Task: estimate the rev-vdW-DF2//r2SCAN+rVV10 result for H2 adsorbed on amorphous HfO<sub>2</sub> (6.7 OH per nm²) that has undergone O-H* + WF<sub>6</sub> → O-WF<sub>5</sub>* + HF (simulation cell cross-section 1.19 nm²) (remark: not checked against measurements; one patch of a glass that a learned potential made; the precursor's own reaction is doubtful).
Answer: molecular adsorption energy (negative if bound) -0.10 eV